Computed values

## O vacancy decorated with two H atoms in amorphous InGaZnO4 quenched at 270 K/ps, avg. over sites
DD-PBE0 results
remark: a learned potential made the glass; not checked against measurements; a larger cell would probably lower r2SCAN's barrier at some sites
lowest single-step Ea (2 M–H → H2, q = 0): 1.75 eV